GGA-PBEsol predicts that a two-dimensional crystal of Ni1 O1 has a density of states within about 0.4 eV of the Fermi level of 0.960 states/eV per atom, a spin polarisation near the Fermi level of -50.96 % and a largest spin moment on one atom of 0.857 μB.
revPBE predicts that a two-dimensional crystal of Nb1 S8 Ta1 W2 has a density of states within about 0.4 eV of the Fermi level of 0.418 states/eV per atom and an energy of mixing from NbWS4 and TaWS4 as such sheets of -0.464 meV/atom.
vdW-DF-cx gives neutral Vac<sub>Mg</sub> in H2 Mg1 Ni1 (space group P4/mmm, tetragonal) ((001) biaxial strain ε = +1% (indexed on the ordered crystal's axes), 32 atoms per cell) a density of states within about 0.4 eV of the Fermi level of 0.178 states/eV per atom.
GGA-PBEsol gives neutral Vac<sub>Se</sub> (next to 3 Fe and 3 Mn) in Fe1 Mn2 S1 Se2 (space group P3m1, trigonal) (24-atom supercell) a density of states within about 0.4 eV of the Fermi level of 0.796 states/eV per atom, a spin polarisation near the Fermi level of -16.68 %, a net spin moment of the cell of 38.52 μB and a largest spin moment on one atom of 3.828 μB.
revPBE gives B<sub>C</sub> (next to 4 Hf, 1 Nb and 1 Ta) in C3 Hf1 Nb1 Ta1 (space group I4mm, tetragonal) (6.67% B doping) a density of states within about 0.4 eV of the Fermi level of 0.324 states/eV per atom.
GGA-PBE predicts that neutral Va<sub>V</sub> (site 1 of 2) in N1 V1 (space group P6<sub>3</sub>/mmc, hexagonal) (32-atom supercell) has a density of states within about 0.4 eV of the Fermi level of 0.553 states/eV per atom.
r²SCAN predicts that C4 Ge1 Pb6 Sn1 (space group C2, monoclinic) has a density of states within about 0.4 eV of the Fermi level of 0.201 states/eV per atom.
GGA-PBE predicts that neutral S<sub>i</sub> in S8 Sn3 W1 (space group R-3m, rhombohedral) (24-atom supercell) has a density of states within about 0.4 eV of the Fermi level of 0.294 states/eV per atom.
GGA-PBE gives Ga<sub>Pt</sub> (site 2 of 3) in Ir1 Pt3 Si4 (space group Pm, monoclinic) (8.33% Ga doping) a density of states within about 0.4 eV of the Fermi level of 0.247 states/eV per atom.
DFT-LDA predicts that CoZn4O5 (space group Immm) (remark: doubtful) has a density of states within about 0.4 eV of the Fermi level of 0.344 states/eV per atom and a spin polarisation near the Fermi level of -90.04 %.
RPBE gives SiGeC2 (space group P4/mmm) a density of states within about 0.4 eV of the Fermi level of 0.271 states/eV per atom.
r²SCAN predicts that neutral Ta<sub>Hf</sub> in C4 Hf1 Ta3 (space group Pm-3m, cubic) (32-atom supercell) (remark: doubtful) has a density of states within about 0.4 eV of the Fermi level of 0.313 states/eV per atom.